Simulation summary

Crystal, Case, Method, Remark, Log10 of the prefactor of the reaction from the adsorbed state in s⁻¹ (250 °C), Log10 of the rate constant of the reaction from the adsorbed state in s⁻¹ (250 °C)
"amorphous SiO2 with a methylated surface, used as a model of SiOCH, having 2.8 Si-CH3 and 1.4 OH per square nanometer", "reaction O-H* + Ru(dmbd)(CO)3 → O-Ru(CO)3(dmbd·H)* (Ru(dmbd)(CO)3 = tricarbonyl(2,3-dimethylbutadiene)ruthenium) at a full inhibitor layer of bis(dimethylamino)dimethylsilane (bound by SiMe2(NMe2)2 + H* → SiC4H12N* + C2H7N; 0.7 per nm²), A = 1.45 nm², P = 10 Pa", transition-state theory on r2SCAN+rVV10, not checked against measurements; one patch of a glass that a learned potential made; the slab may have a lower form; with estimated vibrations, 11.9, -18.3
bare Ru(0001), "reaction [C2H5O]* + RuCp2 → C5H5* + [C2H5O]Ru(C5H5) (RuCp2 = bis(cyclopentadienyl)ruthenium) at a full inhibitor layer of ethanol (bound by EtOH → C2H5O* + ½ H2; 5.7 per nm²), less one molecule per cell,, 1.57 nm² cell, gas at 10 Pa", transition-state theory on r2SCAN+rVV10, "not checked against measurements; a lower path may exist; an inhibitor lifts off the surface, over an unknown barrier; from a constrained structure, not a true saddle; with estimated vibrations", 11.9, -4.3